rev-vdW-DF2 predicts that one tungsten atom replacing titanium at a lattice site 1.3 Å below the terminating aluminum layer of the gamma-phase TiAl (110) surface (indices of the four-atom cell) has a height h of W above the top atoms of the bare surface of -1.41 Å, a W off-centering distance of 0.09 Å, a distance between W and the closest Ti atom of 2.72 Å, a distance between W and the closest Al atom of 2.76 Å, a Bader charge of the tungsten atom of -2.10 e and a maximal displacement magnitude among host atoms of 0.08 Å.
ωB97M-V//r²SCAN+rVV10 gives the reaction Sr* + 2 F* + 2 Al(CH3)3(g) → Sr vacancy + Sr(CH3)2(g) + 2 AlF(CH3)2(g) at a top Sr atom (originally bonded to 7 F) on SrF2(111) (1.29 nm² cell) (remark: r2SCAN+rVV10 missed its lab check on which materials etch) an overall reaction energy, normalized per atom removed of 8.15 eV.
HSE06 ΔSCF on r²SCAN+rVV10 geometries predicts that an O atom (bonded to C, and to Al of the surface) of intact adsorbed HCOOH on amorphous Al2O3 with 7.2 OH per nm² (coverage 0.90 per nm²) (remark: not checked against measurements; one small patch, and a learned potential made the glass; the surface is metastable, as it has a lower form; at best metastable, as a reacted form is lower) has a ΔBE(O 1s) vs. O bonded to C in HCOOH(g) of 0.01 eV.
PBEsol ΔSCF on r²SCAN+rVV10 geometries predicts that a C atom (bonded to 3 H and C; 1.6 Å above the adsorbate-free surface's top heavy atom) of intact adsorbed ZnEt2 on hydroxylated m-HfO2(-111) slab with 2.3 singly coordinated and 2.3 bridge-bonded OH groups per nm² of surface (coverage 0.76 per nm²) (remark: not checked against measurements) has a core-level C 1s binding-energy shift (relative to C bonded to 3 H and C in gaseous ZnEt2) of -0.93 eV.
CCSD(T)//ωB97X-D3(BJ) gives the gas-phase dissociative ionization e⁻ + GeFCl3 → GeCl3 + F⁺ + 2 e⁻ (remark: not checked against measurements) a reaction threshold energy from thermochemistry at 0 K of 22.54 eV.
PBEsol ΔSCF on r²SCAN geometries gives Ta on Ga's site in InGaZnO4 in P2/m (Ga and Zn ordered in rows, charge +2, atom: Zn with 4 O at 1.92 to 2.07 Å, 3.3 Å from the defect) (remark: such values missed their lab check, which had only other elements) a Zn 2p core-electron binding energy shift (ΔCEBE) relative to the pristine lattice of 0.88 eV.
r²SCAN+rVV10 gives a C atom (bonded to 3 H and N; one of 2 alike) of intact adsorbed SiMe3(NMe2) on clean, distorted cubic TaN(100) surface (coverage 0.65 per nm²) (remark: the thin slab distorts; the surface is metastable, as it has a lower form; at best metastable, as a reacted form is lower) a shortest C-H bond distance of 1.09 Å, a length of the longest carbon–hydrogen bond of 1.10 Å, a bonded C–N distance of 1.49 Å and a vertical distance above the highest heavy atom of the adsorbate-free surface of 2.2 Å.
B2GP-PLYP-D3(BJ)//ωB97X-D3(BJ) gives the gas-phase ion-pair formation e⁻ + EtNH2 → CH2NH2⁺ + CH3⁻ + e⁻ (parent molecule: ethylamine) (remark: not checked against measurements) a reaction threshold energy from thermochemistry at 0 K of 9.67 eV.